compound & symmetry & case & theory & V/N [Å3/atom] \\
\hline
WMo3S6Se2 & Imm2, orthorhombic & - & r2SCAN+D3(BJ) & 18.6 \\
In3GaN4 & R-3m, rhombohedral & - & GFN1-xTB (tight binding) & 13.4 \\
PbSnSeTe & Pmm2 & +1.2% biaxial strain in the (001) plane & r2SCAN & 31.9 \\
Ta8Co2AlGa & P422, tetragonal & - & r2SCAN & 16.2 \\
wolframite-type ScTaO4 & P2/c & +2.4% uniaxial strain along [010] & PBEsol & 11.7 \\
Ta2WVSe8 & P3m1 & - & r2SCAN+rVV10 & 21.6 \\
HgCdSTe & R3m, rhombohedral & (0001) plane strained biaxially by +2% & Stillinger-Weber (force field) & 29.8 \\
Ti3GeO & Cmcm & - & r2SCAN & 13.4 \\
VPt3Se4Te4 & P3m1, trigonal & ISPIN = 1 & r2SCAN+D3(BJ) & 23.1 \\
Xe & Fm-3m, cubic & - & MACE-MPA-0+D3(BJ) (machine-learned potential) & 66.7 \\
Nb4Al3 & P6/mmm, hexagonal & - & LDA & 16.1 \\
MoWSi4 & P4/nmm, tetragonal & (001) plane strained biaxially by +1% & PBEsol & 13.6 \\